Simulation summary

r²SCAN+rVV10 run on cubic PbSe(110) grown on cubic Gd3Ga5O12(110) finished: work of separation per unit area = 1.32 J/m², shortest interatomic distance across the interface = 2.20 Å, interfacial dipole = 0.83 eV
r²SCAN+rVV10 run on rhombohedral PdCoO2(0001) grown on β-W(111) finished: work of separation per unit area = 6.30 J/m², shortest interatomic distance across the interface = 2.52 Å, ΔΦ (PdCoO2 relative to W) = 0.35 eV